Simulation summary

* vacancy-ordered double perovskite Cs2SnCl6, -0.5% biaxial strain parallel to (001): GGA-PBEsol m_e* 0.54 m_e
* ScInGaN3 [P3m1, no. 156]: LAK m_e* 0.48 m_e